Simulation summary

r²SCAN+rVV10 run on TiN(111), with a full layer of O in the places of the next N, and H on one O in three, carrying the product of O-H* + MoOF4 → O-MoOF3* + HF, reaction MoOF3* + H2 → MoHF3(OH)*, 0.93 nm² cell finished: net Bader charge of the reacting Mo atom at the TS = 2.61 e, net Bader charge of the reacting O atom at the TS = -1.00 e
transition-state theory on r²SCAN+rVV10 run on O-precovered Mo(110) (θ = 0.5 ML, threefold hollows, 2×1 structure), reaction MoF6 → MoF5* + F*, supercell area 1.12 nm², p_gas = 10 Pa (remark: this method missed its lab check on sticking probabilities; from a constrained structure, not a true saddle; includes a rearrangement of the surface; its electronic state is in doubt; the product can fall back, so it assumes a further step that takes 1 s; with estimated vibrations) finished: log10 of the site-normalised net rate (s⁻¹) at 150 °C, parallel reactions not considered = 3.7, log10 of the site-normalised net rate (s⁻¹) at 250 °C, parallel reactions not considered = 3.1, log10 of the site-normalised net rate (s⁻¹) at 350 °C, parallel reactions not considered = 2.7, log10 of the site-normalised net rate (s⁻¹) at 450 °C, parallel reactions not considered = 2.4
r²SCAN+rVV10 run on SiOCH, modeled as methylated amorphous SiO2 with 2.8 Si-CH3 and 1.4 OH per nm², reaction O-H* + Ru(EtCp)2 → O-Ru(EtCp)* + EtCpH (Ru(EtCp)2 = bis(ethylcyclopentadienyl)ruthenium) at a full inhibitor layer of (3-aminopropyl)triethoxysilane (bound by APTES + H* → SiC7H18NO2* + C2H6O; 0.7 per nm²), A = 1.45 nm² per cell (remark: one patch of a glass that a learned potential made; the slab may have a lower form) finished: r‡(H–C) for the reacting atoms = 1.34 Å, r‡(Ru–O) for the reacting atoms = 2.15 Å, r‡(O–H) for the reacting atoms = 1.27 Å, TS Ru–C distance (reacting, shortest of 5) = 2.28 Å, reacting ruthenium–carbon distance at the transition state, longest of 5 = 3.10 Å
transition-state theory on HSE06-D3(BJ)//r²SCAN+rVV10 run on a-MoO3 surface (4.1 OH nm⁻²) representing the native oxide of molybdenum, reaction O-H* + Ru(cymene)(chd) → O-Ru(chd)(cymene·H)* (Ru(cymene)(chd) = (1,3-cyclohexadiene)(p-cymene)ruthenium), supercell area 1.46 nm², p_gas = 10 Pa (remark: r2SCAN+rVV10 missed its lab check on sticking probabilities; a lower path may exist; a spin crossing wasn't calculated; a structure isn't fully relaxed; its electronic state is in doubt; one patch of a glass that a learned potential made; the product can fall back, so it assumes a further step that takes 1 s; with estimated vibrations) finished: log10 of the site-normalised net rate (s⁻¹) at 150 °C, parallel reactions not considered = -13.6, log10 of the site-normalised net rate (s⁻¹) at 250 °C, parallel reactions not considered = -11.1, log10 of the site-normalised net rate (s⁻¹) at 350 °C, parallel reactions not considered = -10.9, log10 of the site-normalised net rate (s⁻¹) at 450 °C, parallel reactions not considered = -11.5
transition-state theory on optB88-vdW//r²SCAN+rVV10 run on chlorinated monoclinic HfO2(-111) surface with 2.3 terminal and 6.9 bridging Cl atoms per nm², reaction Cl* + MoO2Cl2 → MoO2Cl3* (bound by one of its O in the place of that Cl), supercell area 1.31 nm², p_gas = 10 Pa (remark: r2SCAN+rVV10 missed its lab check on sticking probabilities; includes the strain of a crowded layer; the product can fall back, so it assumes a further step that takes 1 s) finished: log10 of the site-normalised net rate (s⁻¹) at 150 °C, parallel reactions not considered = -8.3, log10 of the site-normalised net rate (s⁻¹) at 250 °C, parallel reactions not considered = -9.3, log10 of the site-normalised net rate (s⁻¹) at 350 °C, parallel reactions not considered = -9.9, log10 of the site-normalised net rate (s⁻¹) at 450 °C, parallel reactions not considered = -10.4
r²SCAN+rVV10 run on clean Ru(0001) surface, bis(ethylcyclopentadienyl)ruthenium adsorbed on a full inhibitor layer of (dimethylamino)dimethyl(octyl)silane (bound by SiMe2(nOct)(NMe2) → SiC12H28N* + ½ H2; 1.9 per nm²), A = 1.57 nm² per cell (remark: not checked against measurements; the inhibitors move aside, over an unknown barrier) finished: molecular adsorption energy (negative if bound) = -0.94 eV
transition-state theory on r²SCAN+rVV10 run on clean Cu(110) surface, reaction [C6H6N]* + MoCl5 → Cl* + [C6H6N]MoCl4* at a full inhibitor layer of aniline (bound by aniline → C6H6N* + ½ H2; 3.7 per nm²), supercell area 1.08 nm², p_gas = 10 Pa (remark: not checked against measurements; a lower path may exist; an unconfirmed saddle; each molecule is taken to wait as the bound ion; the adsorbed precursor is ionized, so this holds only at about one per cell; with estimated vibrations) finished: log10 of the prefactor of the reaction from the adsorbed state in s⁻¹ at 400 °C = 11.8, decadic logarithm of the rate coefficient in s⁻¹ for reaction out of the adsorbed state at 400 °C = 8.0
RPBE//r²SCAN+rVV10 run on clean W(110) surface, H2O adsorbed on a full inhibitor layer of octylphosphonic acid (bound by OctPO3H2 → PC8H18O3* + ½ H2; 5.4 per nm²), A = 1.48 nm² per cell (remark: r2SCAN+rVV10 missed its lab check on layers' densities and losses) finished: molecular adsorption energy (negative if bound) = 0.50 eV